According to SevenNet-l3i5 (machine-learned potential), a neutral vacancy on the Mo sublattice (next to 4 Mo and 4 Ta) in Ta$_{5}$Mo$_{3}$ (space group #25) (32-site supercell, μ_Mo at the Mo-rich limit) has a formation energy of 2.7 eV.

According to DFT (r2SCAN), a neutral vacancy on the Ba sublattice in Ba$_{2}$Pd$_{4}$ZnIn$_{3}$ (space group #21) (30-atom cell, μ$_{i}$ = μ$_{i}$(pure element)) has a formation energy of 2.9 eV.

At the OFR2 level, a neutral Ti-on-Ge antisite in Ti$_{3}$Mo$_{3}$Ge$_{2}$Si (space group #157) (27-atom cell, μ$_{i}$ = μ$_{i}$(pure element)) (remark: doubtful: it includes the strain energy of another functional's geometry) shows a formation energy of 1.8 eV.

At the DFT (r2SCAN) level, a neutral vacancy on the Ge sublattice (site 11 of 11) in SnGe$_{11}$Si$_{4}$ (space group #1) (32-atom cell, μ$_{i}$ = μ$_{i}$(pure element)) shows a formation energy of 3.0 eV.

According to PET-OMat-S+D3(BJ) (machine-learned potential), a neutral vacancy on the As sublattice (site 3 of 3) in InGa$_{5}$As$_{3}$Sb$_{3}$ (space group #25) (24-atom cell, μ$_{i}$ = μ$_{i}$(pure element)) has a formation energy of 2.7 eV.

At the vdW-DF-cx level, a neutral Pb vacancy (site 3 of 4) in Pb4Sn3S7 (space group Imm2) (28-atom cell, from the pure elements) (remark: doubtful: it includes the strain energy of another functional's geometry) shows a formation energy of 2.4 eV.

At the DFT (PBEsol) level, a neutral Cd vacancy (site 2 of 6) in MgCd6HgTe8 (space group P1) (32-atom cell, from the pure elements) shows a formation energy of 2.5 eV.

According to DFT (LDA), a neutral N vacancy in KH2N (space group P21212) (32-atom cell, from the pure elements) (remark: doubtful: it includes the strain energy of another functional's geometry) has a formation energy of 2.9 eV.

According to DFT (LDA), a neutral F interstitial in TiMoS$_{2}$Se$_{2}$ (space group #156) (24-atom cell, μ$_{i}$ = μ$_{i}$(pure element)) (remark: doubtful: it includes the strain energy of another functional's geometry) has a formation energy of -3.1 eV.

According to r²SCAN+SOC, a neutral Pt-on-Si antisite in Ba$_{2}$PtSi (space group #160) (28-atom cell, μ$_{i}$ = μ$_{i}$(pure element)) (remark: doubtful: it includes the strain energy of another functional's geometry) has a formation energy of 0.0 eV.

According to hybrid DFT (HSE06), a neutral vacancy on the Pd sublattice in WPd$_{2}$Ag (space group #123) (32-atom cell, μ$_{i}$ = μ$_{i}$(pure element)) (remark: doubtful: it includes the strain energy of another functional's geometry) has a formation energy of 2.3 eV.

According to DFT (r2SCAN), a neutral vacancy on the B sublattice in In$_{4}$GaB$_{2}$As$_{7}$ (space group #44) (28-atom cell, μ$_{i}$ = μ$_{i}$(pure element)) has a formation energy of 0.5 eV.